crystal  system  theory  remark  Fermi contact term for ⁶⁹Ga [MHz]  anisotropic part (A∥ − a<sub>iso</sub>)/2 of the ⁶⁹Ga hyperfine interaction [MHz]
gallium nitride  defect pair of nitrogen-site fluorine and gallium-site manganese, charge +1, spin 5/2, about Cs symmetry, nucleus: Ga with 4 N at 1.90 to 1.96 Å, 3.24 Å from the atom with the most spin  r2SCAN on HSE06 geometries  the isotropic part lacks core polarization; in a test radical the isotropic part was over 25% off the all-electron value  11.7  0.80